[vdW-DF-cx] LaIrSi₃ (space group #107): density of states within about 0.4 eV of the Fermi energy = 0.320 states/eV per atom
[r2SCAN+D4] rock-salt AlSb (space group Fm-3m) (remark: doubtful): density of states within about 0.4 eV of the Fermi energy = 0.462 states/eV per atom
[r2SCAN meta-GGA] Al4PAs2Sb (space group Cmmm): density of states within about 0.4 eV of the Fermi energy = 0.315 states/eV per atom
[r2SCAN meta-GGA] Ti₃Sn (space group #221): density of states within about 0.4 eV of the Fermi energy = 1.340 states/eV per atom